Simulation summary

Task: estimate the r2SCAN, of the electrons alone, at long wavelengths result for ordered Cd0.8Zn0.2S (space group R3m, no. 160).
Answer: optical anisotropy Δn 0.016 and refractive index 2.348

Q: What does r2SCAN+rVV10 give for BiMgCa (space group P4/nmm, no. 129)?
A: The shear modulus G is 18 GPa and the Young modulus is 47 GPa.

Q: What does r2SCAN with independent particles and G0W0's gap, at long wavelengths give for half-Heusler RuNbSb (space group F-43m, no. 216) (gap: G0W0, wavelength: 589, thickness: 50)?
A: The zero-frequency IPA refractive index n(0) is 4.51 and the Δn(ω→0) in the IPA is 0.000.

Task: estimate the DFT-HSE06 result for KSmPdO3 (space group C2/m) (remark: 4f levels left out).
Answer: calculated VBM–CBM gap 2.4 eV

Task: estimate the DFT-r2SCAN result for InGeSe3 (space group P-31m).
Answer: B_0 23 GPa

Q: What does r2SCAN+U give for Li3Ti2V3O10 (space group P-1)?
A: The B_0 is 98 GPa.

Task: estimate the DFT-r2SCAN result for C14 Co3Nb2Si.
Answer: r2SCAN electron-phonon resistivity at 300 K in the lowest-resistivity direction, including any SOC correction 109.40 uOhm cm

Q: What does DFT-r2SCAN give for PtBa2Ge3 (space group P6/mmm, no. 191)?
A: The formation energy is -0.8 eV atom⁻¹.

Task: estimate the vdW-DF3-opt2 result for WTe2 (space group Pmn2_1, no. 31).
Answer: density 9.39 g/cm³, formation energy with respect to competing phases -68 meV/atom and N(E_F) 0.20 per eV per atom
Measurements on it find a density of 9.4 g/cm³.

Task: estimate the DFT-r2SCAN result for Zn4Zr3Mg (space group I4/mmm, no. 139).
Answer: r2SCAN square-wire resistivity ρ (w = 8 nm, T = 300 K, any SOC correction included) 56.4 uOhm cm, r2SCAN Drude scattering time τ of electrons at 300 K, including any SOC correction 17.1 fs, Ziman resistivity ρ_e-ph at T = 77 K (r²SCAN plus SOC correction, if any) 6.13 uOhm cm, plasma energy ħω_p calculated with r2SCAN, including any SOC shift 2.83 eV, temperature coefficient of the phonon-limited resistivity at 300 K (r2SCAN, with any spin-orbit correction) 0.357 % per K and maximum-to-minimum directional resistivity ratio 1.63

Task: estimate the r2SCAN+rVV10 result for Au2Mg (space group Pnma, no. 62).
Answer: formation energy -0.4 eV atom⁻¹

Task: estimate the DFT-r2SCAN result for TaLuC2 (space group R-3m, no. 166).
Answer: average volume per atom 12 Å3/atom

Q: What does DFT-r2SCAN give for TcMg2Sc3 (space group P-3m1, no. 164)?
A: The net magnetization is 0.0 μB per atom.

Q: What does r2SCAN+rVV10 give for Zn5Rb2Sb4 (space group Cmcm, no. 63)?
A: The net magnetization is 0.0 μB per atom.

Task: estimate the DFT-r2SCAN result for ordered Hf0.5Zr0.5Ir (space group Cmcm, no. 63).
Answer: net magnetization 0.0 μB per atom

Task: estimate the HSEsol result for MgIn2S4 (space group Fd-3m).
Answer: formation energy -1.0 eV atom⁻¹

Q: What does DFT-r2SCAN give for B3 CaSe?
A: The shear modulus G is 6 GPa and the Young modulus is 17 GPa.

Q: What does DFT-HSE06 give for TiSc2O5 (space group Pnma, no. 62)?
A: The largest eigenvalue of the HSE06 κ_l tensor at 300 K is 7.29 W/m·K.

Task: estimate the Meep, on r2SCAN with the gap of HSE06 result for Nb2LiO5 (space group P1, no. 1).
Answer: wire-grid polarisation extinction ratio for 365 nm light 3.1 dB and wire-grid transmittance T at λ = 365 nm 88 %

Task: estimate the r2SCAN's bands with HSE06's correction to the gap (without spin-orbit coupling) result for ULu2O6 (space group P321, no. 150) (temperature: 900, carriers: electrons, doping: 19).
Answer: calculated E_CBM − E_VBM of the bands used 3.81 eV

Task: estimate the DFT-r2SCAN result for HfZnO3 (space group R3c, no. 161).
Answer: average volume per atom 12 Å3/atom

Q: What does DFT-HSE06 give for ZrBaTeO6 (space group P-31c, no. 163)?
A: The calculated VBM–CBM gap is 4.7 eV.

Q: What does Boltzmann equation in r2SCAN+rVV10 give for Zn3Se2S (space group Cc, no. 9)?
A: The ratio of maximum to minimum directional lattice thermal conductivity at 300 K from the Boltzmann transport equation with the r2SCAN functional is 1.13, the worst-direction phonon thermal conductivity k_ph at 300 K (Boltzmann transport, r2SCAN) is 14.17 W/m·K, the mean phonon Γ/ω at 300 K (r2SCAN BTE) is 1.23 %, the isotropic average of the lattice thermal conductivity tensor at 300 K (Boltzmann transport, r2SCAN meta-GGA) is 15.10 W/m·K and the average κ_lat (r2SCAN+vdW, 300 K, grain size 20 nm) is 2.87 W/m·K.

Task: estimate the HSEsol, of the electrons alone, at long wavelengths result for Ag2KAsO4 (space group I-42m, no. 121).
Answer: optical anisotropy Δn 0.049 and refractive index 1.854